Computed values

DFT-PBEsol run on Al3PSb2 (P3m1, trigonal) finished: cell volume per atom = 26.1 Å³/atom
LAK run on InAl3P3Sb (P3m1) finished: enthalpy of formation = -0.47 eV per atom
Stillinger-Weber (force field) run on Cd2S3TeZn2 (R3m, rhombohedral), ε_biax = -2% in the (0001) plane finished: strain energy per atom = 10.59 meV atom⁻¹, direction-averaged in-plane stress σ_ip (positive for tension) = -3.577 GPa
SevenNet-0 (machine-learned potential) run on B19 NbPt, uniaxially strained by +1.6% along [001], zero transverse strain (remark: without LO-TO splitting) finished: top zone-centre optical mode = 178 cm^-1
DFT-HSE06 run on Zr-Pt-Al compound Zr6PtAl2 (P-62m, hexagonal) finished: enthalpy of formation = -0.57 eV per atom
MS2 run on rubidium sodium gold phosphide RbNa4AuP2 (R-3m, rhombohedral) finished: computed smallest direct gap = 1.067 eV
DFT-r2SCAN run on lithium niobium oxide LiNbO2 (P63/mmc, hexagonal), ε_biax = +2.4% in the (11-20) plane finished: lattice parameter along the a axis = 2.949 Å, unit-cell edge length c = 10.67 Å, mass density = 5.540 g cm⁻³, mean NN distance = 2.132 Å, shortest Nb–X distance (X in the first shell) = 2.139 Å, longest center-to-vertex distance in the Nb coordination polyhedron = 2.169 Å; vs experimental value: unstrained LiNbO2 (hexagonal, P63/mmc): a = 2.906, c = 10.447 Å (X-ray powder diffraction)
PET-OMat-S (machine-learned potential) run on M'-LuTaO4 (P2/c), +2.4% biaxial strain in the (100) plane finished: strain energy per atom = 7.990 meV atom⁻¹, direction-averaged in-plane stress σ_ip (positive for tension) = 4.261 GPa
DFT-r2SCAN run on yttrium scandium vanadium oxide YScV2O8 (I-4m2, tetragonal) finished: enthalpy of formation = -3.24 eV per atom
DFT-HSE06 run on Br2ClIK4 (I-4, tetragonal) finished: computed E_g = 4.95 eV
DFT-r2SCAN run on lithium magnesium zinc hydride Li2MgZnH6 (R3, rhombohedral), P = 6 GPa finished: cell volume per atom = 7.9 Å³/atom
DFT-r2SCAN run on tantalum tungsten oxide Ta2WO8 (Cm, monoclinic), ε_biax = +1.5% in the (001) plane finished: strain energy per atom = 10.04 meV atom⁻¹, direction-averaged in-plane stress σ_ip (positive for tension) = 7.732 GPa
RPA@r2SCAN run on FSeY (P63mc, hexagonal) finished: enthalpy of formation = -3.04 eV per atom
sX-LDA run on chalcostibite CuS2Sb, P = 6 GPa finished: computed smallest direct gap = 1.768 eV; vs experimental value: CuS2Sb (Pnma) at ambient pressure: smallest direct gap = 1.6 eV (300 K, optical absorption)
r2SCAN+D3(BJ) run on HfS2Se4Zr2 (P3m1, trigonal), ε_biax = +0.75% in the (0001) plane finished: cell volume per atom = 24.8 Å³/atom
SevenNet-l3i5 (machine-learned potential) run on lithium silver fluoride LiAgF2 (R-3m, rhombohedral) finished: cell volume per atom = 12.7 Å³/atom
DFT-HSE06 run on F2NiO2 (P-1, triclinic), uniaxially strained by +2.4% along [010], zero transverse strain finished: computed smallest direct gap = 2.172 eV
BLYP run on Mn-Au-Ga compound MnAu2Ga (Fm-3m, cubic), ε_[110] = +1.2%, uniaxial finished: DOS within ~0.2 eV of E_F = 0.426 states/eV per atom, average v_F = 7.643 10⁵ m/s, near-E_F spin polarization = -19.27 %, maximum local spin moment = 3.981 Bohr magnetons
vdW-DF2 run on CsH2N (Cm) finished: minimum optical phonon frequency ω_min at the Γ point (imaginary modes negative) = 33.52 cm^-1
DFT-PBEsol run on Hf-Ti-Rh compound Hf2TiRh3 (P4/mmm, tetragonal) finished: K_0 = 197 GPa
evGW0@r2SCAN run on In2GaAlSe4 (C2) finished: computed E_g = 2.15 eV
DFT-HSE06 run on zinc mercury sulfide ZnHgS2 (Pmn21, orthorhombic), ε_biax = +0.75% in the (001) plane finished: lattice parameter along the a axis = 4.042 Å, length of lattice vector b = 7.066 Å, unit-cell edge length c = 6.729 Å, mass density = 5.705 g cm⁻³, mean NN distance = 2.411 Å, shortest Zn–X distance (X in the first shell) = 2.380 Å
HISS run on C2CuN3 (Cmcm, orthorhombic), ε_biax = +1% in the (010) plane finished: computed E_g = 4.39 eV
MS1 run on Ir-Co-Al compound IrCoAl2 (Fm-3m, cubic), keeping the IrRhAl2 lattice finished: DOS within ~0.2 eV of E_F = 0.350 states/eV per atom, average v_F = 6.276 10⁵ m/s, near-E_F spin polarization = 26.78 %, maximum local spin moment = 1.036 Bohr magnetons
DFT-PBEsol run on scandium tantalum oxide ScTaO4 (C2/c, monoclinic), keeping the LuTaO4 lattice finished: static dielectric constant κ = 41.7
DFT-r2SCAN run on Co-Pt compound CoPt8 (I4/mmm, tetragonal), P = 10 GPa (remark: without LO-TO splitting) finished: top zone-centre optical mode = 205 cm^-1
r2SCAN+D3(BJ) run on Cs2I4Se (I4/mmm, tetragonal), ε_biax = -2.4% in the (001) plane finished: static dielectric constant κ = 7.1
DFT-HSE06 run on BaMgAu (P-6m2) finished: computed E_g = 0.00 eV
DFT-PBEsol run on CdS3Te2Zn4 (R3m, rhombohedral), +1.5% biaxial strain in (11-20), no Poisson relaxation (remark: without LO-TO splitting) finished: top zone-centre optical mode = 316 cm^-1
DFT-r2SCAN run on Al2Cu2O3S (Pm, monoclinic) finished: cell volume per atom = 11.2 Å³/atom
MACE-MPA-0 (machine-learned potential) run on Mg3Y2Sc (P4/mmm) finished: cell volume per atom = 26.2 Å³/atom
DFT (LDA) run on Zr3Mg (Pmmm), on the lattice of Zr3Zn finished: computed E_g = 0.00 eV